Calculated properties

[r2SCAN with spin–orbit coupling] gehlenite Ca2Al2SiO7: hole-band spin splitting = 0.00 meV, magnitude of the conduction-band spin splitting = 0.00 meV
[HSE06 hybrid DFT] Ba2 Cu2 La1 O7 Tl1 (space group Pmm2, orthorhombic): calculated min. direct gap = 2.62 eV
[r2SCAN meta-GGA] As2 Ba1 Mn2 (space group I4/mmm, tetragonal): number of electrons in occupied 5p states per Ba atom = 6.0, barycentre of the filled part of the Ba 5p band referenced to the valence band edge E_v = -13.95 eV, number of electrons in occupied 3d states per Mn atom = 5.5, barycentre of the filled part of the Mn 3d band referenced to the valence band edge E_v = -3.08 eV, number of electrons in occupied 4s states per As atom = 1.7, barycentre of the filled part of the As 4s band referenced to the valence band edge E_v = -10.81 eV
[r2SCAN meta-GGA] Au2 Pt1 Sn4 (space group C2/m, monoclinic): intensity reflection coefficient at 450 nm = 68 %, intensity reflection coefficient at 550 nm = 66 %, intensity reflection coefficient at 633 nm = 65 %, intensity reflection coefficient at 650 nm = 65 %